{"formula": "CGeTi2 MAX phase", "sg": "#194", "case": "+0.75% uniaxial strain along [0001]", "xc": "RPBE", "energy relative to the unstrained cell [meV/atom]": 0.503, "uniaxial stress, positive in tension [GPa]": 1.680}